gaseous Al(AsH3)⁺, singlet, cation of: (arsine)aluminium by ωB97X-D3(BJ) -> zero-point energy correction 0.658 eV, ω_min (harmonic) 194 cm-1, highest harmonic vibrational frequency 2360 cm-1